Calculated properties

Q: What does BLYP give for KLiTe [P-6m2]?
A: The calculated band gap is 2.04 eV.

Task: estimate the r2SCAN0 result for Ga₂AlN₂P [Imm2] (+2.4% (001) biaxial strain).
Answer: calculated band gap 2.18 eV

Task: estimate the DFT-PBEsol result for WInO₄ [P2₁/c] (uniaxial strain ∥ [100]: -1.2%) (remark: without LO-TO splitting).
Answer: maximum zone-center phonon frequency (no LO-TO splitting) 765 cm^-1

Task: estimate the rVV10 result for AuPS₂ [Cm] (uniaxial strain ∥ [001]: +0.8%) (remark: without LO-TO splitting).
Answer: maximum zone-center phonon frequency (no LO-TO splitting) 624 cm^-1

Task: estimate the DFT-r2SCAN result for Li₂SrO₂ [P-3m1].
Answer: average volume per atom 12.0 Å^3/atom

Q: What does DFT-PBEsol give for LaHg₃Al [I4mm] (+0.5% (001) biaxial strain)?
A: The average volume per atom is 23.5 Å^3/atom.

Q: What does DFT-HSE06 give for V₅Al [Cmmm] (pressure: 10 GPa)?
A: The lowest zone-center optical phonon frequency (negative if imaginary) is 168.2 cm^-1.

Task: estimate the r2SCAN+D3(BJ) result for PdNb₂S₄Se₂ [C2/m].
Answer: average DOS within approximately ±0.4 eV of the Fermi level 0.158 states/eV per atom and maximum zone-centre vibrational frequency of the computational cell 380.7 cm^-1

Q: What does DFT-PBEsol give for Heusler FeCo₂Ge [Fm-3m]?
A: The lowest zone-center optical phonon frequency (negative if imaginary) is 211.0 cm^-1.

Task: estimate the r2SCAN+rVV10 result for BaPb2F6 [Immm].
Answer: calculated smallest valence-to-conduction band gap at the same k-point 5.239 eV

Task: estimate the PBEsol+D3 result for In₂PAs [R3m] (+2% (0001) biaxial strain).
Answer: strain energy 8.096 meV atom⁻¹ and mean in-plane stress (negative in compression) 2.346 GPa

Q: What does DFT-HSE06 give for rutile tin dioxide [P4₂/mnm]?
A: The calculated smallest valence-to-conduction band gap at the same k-point is 2.796 eV.
Experiment gives SnO2 (P42/mnm) a band gap of 3.7 eV (rutile).